First-principles data

MnPd9Au2 in P4/mmm was studied in PET-OMat-S (machine-learned potential) (remark: without LO-TO splitting), where its highest zone-center phonon equals 206 cm-1.

Within GGA-PBEsol, cubic ordered Sc0.75In0.25N in #221 ((001) plane strained biaxially by -1%) (remark: without LO-TO splitting) is found to have a highest zone-center phonon of 553 cm-1.

cubic Sc6HfGeN in #216 was studied in PET-OMat-S (machine-learned potential) (remark: without LO-TO splitting), where its highest zone-center phonon equals 443 cm-1.

Within GGA-PBEsol, orthorhombic MnFePt2Ni4 in #25 is found to have a formation energy of -0.1 eV/atom.

Within GGA-PBEsol, tetragonal WO3 (tungsten(VI) oxide) in #113 ((110) plane strained biaxially by +1%) (remark: doubtful) is found to have a hole mass (harmonic mean over directions) of 1.670 m_e.

trigonal MgSe2 in #164 was studied in LDA (remark: doubtful), where its density of states within about 0.2 eV of the Fermi level equals 0.643 states/eV per atom.

Within MACE-MPA-0 (machine-learned potential), tetragonal Hf5RhNi4 in #123 is found to have a volume of 16 Å³/atom.

trigonal W2TiMoTe8 in #156 (+0.8% uniaxial strain parallel to [1-100]) was studied in r2SCAN+rVV10, where its mean transverse strain equals -0.181 %.